Q: What does GGA-PBEsol give for InGa2Al3As4Sb2 (space group Cm) (-1.5% uniaxial strain along [100])?
A: The strain energy is 1.562 meV per atom and the σ (uniaxial, tension positive) is -1.298 GPa.

Task: estimate the PET-OMat-S (machine-learned potential) result for B19 WIr (-0.8% biaxial strain in the (001) plane).
Answer: strain energy 3.927 meV per atom and average in-plane stress (tensile positive) -5.308 GPa

Task: estimate the SCAN result for ScNiAs (space group #216).
Answer: volume 16.1 Å3/atom

Task: estimate the LDA+SOC result for Ag2B2TeS2Se (space group #5) (+2.4% biaxial strain in the (001) plane).
Answer: calculated Eg (direct) 1.270 eV

Task: estimate the PET-OMat-S (machine-learned potential) result for Rh4CuAl5 (space group P4/mmm).
Answer: lowest ω_opt(Γ) (< 0 if imaginary) 72.92 cm-1

Task: estimate the PBEsol+SOC result for RhNi7 (space group Fm-3m).
Answer: density of states N(E) averaged over approximately EF ± 0.2 eV 1.740 states/eV per atom, largest local magnetic moment (spin contribution) 0.761 μB and maximum on-site orbital magnetic moment (absolute value) 0.064 μB

Q: What does GGA-PBEsol give for CuAg2Al3O6 (space group #12)?
A: The Voigt–Reuss–Hill shear modulus is 70.33 GPa, the E_VRH is 185.9 GPa, the highest Γ-point phonon frequency of the simulation cell is 716.9 cm-1, the mixing enthalpy with respect to R-3m CuAlO2 and R-3m AgAlO2 is 12.30 meV per atom, the Voigt-Reuss-Hill Poisson ratio ν_VRH is 0.322 and the polycrystalline longitudinal elastic wave velocity vl is 6.705 km/s.

Task: estimate the MACE-MPA-0 (machine-learned potential) result for Cu3In2 (space group #164).
Answer: lowest ω_opt(Γ) (< 0 if imaginary) 74.49 cm-1